Calculated properties

[B3LYP-D4/C-PCM with 12 explicit outer waters] aqueous [As(HPO4)(OH)2]⁻, trigonal pyramidal, singlet, ligand bound by 1 phosphoryl O, protonated at phosphoryl O; ligand, in any protonation state: phosphate: mean arsenic–phosphoryl oxygen bond length = 1.877 angstrom, average arsenic–hydroxide bond distance = 1.797 angstrom, H-bond count with outer waters (solute as donor) = 2, H-bond count with outer waters (solute as acceptor) = 7